First-principles data

We ran r2SCAN+rVV10 on MgTi3O6(11-20) (R-3) (7.7 Å thick film) and found that its calculated direct band gap is 0.340 eV.
We ran HSEsol on the (110) surface of cotunnite (PbCl2) (Pnma) (3.6 Å film) and found that its calculated direct band gap is 4.410 eV. When bulk PbCl2 (orthorhombic, Pnma) is measured, the band gap is 4.88 eV (298 K).
When CdHg4SSe4(100) (I-4m2) (8.6 Å thick film) is calculated with HISS, the calculated direct band gap is 1.715 eV.
We ran HSE12+SOC on Pb4O2SBr2 (C2/m) and found that its calculated direct band gap is 2.413 eV and its reciprocal of the direction-averaged inverse hole effective mass is 0.997 m0.
We ran HISS on CdZn3Se2Te2(010) (Cm) (10.5 Å thick film) and found that its calculated direct band gap is 2.742 eV.
We ran rVV10 on a sheet of SnO (Pca21) (2 layers) and found that its calculated direct band gap is 2.213 eV. When bulk SnO (P4/nmm) is measured, the smallest direct gap is 2.27 eV.
We ran sX-LDA on In2BP3 (I-4m2) and found that its calculated direct band gap is 0.602 eV.
When Y2LuScO6(010) (P21/c) (8.2 Å thick film) is calculated with HISS, the calculated direct band gap is 5.517 eV.
We ran HSEsol on a (110)-oriented film of LaCN2F (about 13 Å thick, orientation given in the ordered crystal's axes, with chlorine in place of the outermost fluorine) and found that its calculated direct band gap is 4.313 eV.
We ran HSE06 on ScSbTe(001) (Pnma) (14.5 Å thick film) and found that its calculated direct band gap is 0.722 eV.
We ran HSE06 on a nanosheet of CoSbS3 (C2/m) (1 monolayer) (remark: doubtful: the gap is so narrow that the bands may be crossed or inverted) and found that its calculated direct band gap is 0.144 eV.
When PbSnSSe(010) (Cm) (10.6 Å thick film) is calculated with r2SCAN, the calculated direct band gap is 1.246 eV.